DFT results

[r2SCAN + SOC] Sr2Sc2O5 [C2/m], electrons: maximum power factor divided by relaxation time at 300 K = 8.1 ×10¹⁰ W/(m K² s), maximum power factor divided by relaxation time at 600 K = 28 ×10¹⁰ W/(m K² s), maximum power factor divided by relaxation time at 900 K = 49 ×10¹⁰ W/(m K² s)
[r2SCAN] Ba2Ag2NiO2Se2 [I4/mmm] (remark: has imaginary modes): minimum phonon frequency (negative if imaginary) = -13 cm-1, phonon cutoff frequency = 446 cm-1, maximum longitudinal phonon frequency at the Gamma point = 405 cm-1
[r2SCAN] CeHf7O16 [P1]: dimensionless Fröhlich coupling strength for electrons = 24.2, hole Fröhlich coupling constant = 3.55, hole polaron binding energy = 268 meV, polaron-renormalized hole effective mass = 5.9 mₑ, average energy of the polar longitudinal-optic modes = 72 meV
[HSE06 + SOC] ordered Sr0.5Ca1.5Sn [Pmc21], n-type conduction: thermoelectric power at 900 K and a carrier density of 1e+18 cm⁻³ = -204 uV/K, thermoelectric power at 900 K and a carrier density of 1e+19 cm⁻³ = -398 uV/K, thermoelectric power at 900 K and a carrier density of 1e+20 cm⁻³ = -256 uV/K, thermoelectric power at 900 K and a carrier density of 1e+21 cm⁻³ = -110 uV/K
[r2SCAN+U] quadruple perovskite LaMn3Cr4O12: rate of change of the top mode's frequency with pressure = 4.7 cm-1/GPa, mode Grüneisen parameter of the highest-frequency phonon = 1.56, minimum mode Grüneisen parameter γ_min (ω ≥ 50 cm-1) = -0.2, bulk modulus = 218 GPa
[r2SCAN] Cu5Zn8 [I-43m]: phonon energy ħω below which 50% of the resistivity ρ(77 K) arises = 11 meV
[r2SCAN] Y2HfS5 [Pnma]: Fröhlich-model mass m* of valence-band holes = 0.62 mₑ, electron Fröhlich mass = 0.72 mₑ
[r2SCAN + SOC] stannite-type copper magnesium tin selenide, n-type conduction (remark: The undoped crystal's own electrons and holes change the coefficient by 10 μV/K or more up to 10¹⁸ per cm³ at 600 K and up to 10¹⁹ at 900 K, and the second set's often at heavier doping and lower temperature too. Those values hang on the gap, and on giving electrons and holes the same relaxation time. r2SCAN usually makes a gap too narrow. HSE06 gives these bands a gap of 0.91 eV): thermoelectric power at 900 K and a carrier density of 1e+18 cm⁻³ = -89 uV/K, thermoelectric power at 900 K and a carrier density of 1e+19 cm⁻³ = -125 uV/K, thermoelectric power at 900 K and a carrier density of 1e+20 cm⁻³ = -121 uV/K
[r2SCAN + SOC] CdBeTe2 [Pmn21]: intrinsic thermopower at 900 K = -206 uV/K
[r2SCAN+rVV10] SbAsSe3 [Pnma]: As–Se nearest-neighbor distance = 2.57 Å, Sb–Se nearest-neighbor distance = 2.62 Å
[r2SCAN] MgCrSe2 [P4/mmm], evaluated at temperature T = 600 K: median phonon mean free path for heat conduction = 12 nm, median heat-carrier speed = 2.5 km/s, κ-weighted median phonon relaxation time = 5.0 ps
[r2SCAN+rVV10] FeOCl-type titanium nitride bromide, evaluated at temperature T = 300 K: intragrain lattice thermal conductivity along a for a grain size of 100 nm = 11 W/m-K, phonon thermal conductivity in the b direction inside one 100 nm grain = 8.1 W/m-K, lattice thermal conductivity along the c axis within a single 100 nm grain = 0.63 W/m-K
[r2SCAN] LaOSe [Cmce]: position of the strongest infrared absorption band = 265 cm-1, integrated IR intensity (strongest peak) = 649 km/mol, combined IR intensity of all vibrational modes = 2046 km/mol, highest LO frequency of the IR-active modes = 487 cm-1
[r2SCAN+U] CaMnRuO6 [P312], evaluated at temperature T = 600 K: ω at 50% κph accumulation = 75 cm-1, ω at 90% κph accumulation = 197 cm-1
[r2SCAN+U] Ba2YFeO6 [Fm-3m]: V/N = 13.8 A^3/atom
[r2SCAN + SOC] PtSiSb [Pbca] (remark: The undoped crystal's own electrons and holes change the coefficient by 10 μV/K or more up to 10¹⁸ per cm³ at 300 K, up to 10¹⁹ at 600 K and up to 10²⁰ at 900 K, and the second set's often at heavier doping and lower temperature too. Those values hang on the gap, and on giving electrons and holes the same relaxation time. HSE06 gives these bands a gap of 0.40 eV): intrinsic thermopower at 300 K = 249 uV/K, intrinsic thermopower at 600 K = 163 uV/K, intrinsic thermopower at 900 K = 112 uV/K